Computed values

r2SCAN+U run on calcite-type ferric borate (space group R-3c, rhombohedral) finished: maximum magnetic moment on an individual atom = 4.05 μB, saturation magnetisation μ_0M_s = 0.00 T, energetic preference for ferromagnetism over the lowest-lying alternative ordering = -111 meV per magnetic atom; vs expt.: ordered moment = 4.7 μB (for Fe, 77 K), saturation magnetisation = 0.0115 T (300 K, weak net magnetisation of antiferromagnet)